DFT results

crystal & case & method & remark & result \\
\hline
clean a-InGaZnO₄ slab & N atom (bonded to 2 C and Sn, and to Ga of the surface) of intact adsorbed Sn(NMe2)4, adsorption density 0.86 nm⁻² & HSE06 ΔSCF on r2SCAN+rVV10 geometries & not checked against measurements; one small patch, and a learned potential made the glass & core-level N 1s binding-energy shift (relative to N bonded to 2 C and Sn in gaseous Sn(NMe2)4) 0.95 eV \\
single gas-phase pair of neutral Ni and Te atoms & lowest-energy state found, classical scattering from the repulsive branch, as a function of c.m. collision energy & scalar-relativistic PBE0 & not checked against measurements & momentum-transfer cross section (at 100 eV) 4.31 Å²; momentum-transfer cross section (at 300 eV) 2.79 Å²; momentum-transfer cross section (at 1000 eV) 1.53 Å²; momentum-transfer cross section (at 3000 eV) 0.810 Å² \\